Simulation summary

LDA predicts that a neutral O vacancy (next to 2 Mg and 4 Zn) in MgZn3O4 in I4/mmm (40-atom cell, from the pure elements) (remark: doubtful: it includes the strain energy of another functional's geometry) has a defect formation enthalpy ΔH_f of 5.23 eV.

PBE0 predicts that MgAl₂Se₄ in I-42m, no. 121 has a calculated widest band gap in the vicinity of the Fermi level of 3.748 eV and a calculated HOMO-LUMO energy gap ΔE_HL of 3.748 eV.